Q: What does MACE-MPA-0 (machine-learned potential) give for ScBa2NbO6 [P4/mmm, No. 123]?
A: The enthalpy of formation is -3.2 eV atom⁻¹.

Q: What does r²SCAN give for BaSrHfZrO6 [P42/mmc, No. 131] (remark: doubtful: it includes the strain energy of another functional's geometry)?
A: The enthalpy of formation is -3.6 eV atom⁻¹.

Q: What does PBE give for an ultrathin sheet of ordered W0.5Mo0.5Te2?
A: The enthalpy of formation is -0.1 eV atom⁻¹.

Task: estimate the PBE result for MnIrCoNi5 [Pmmm] (remark: doubtful: it includes the strain energy of another functional's geometry).
Answer: enthalpy of formation 0.0 eV atom⁻¹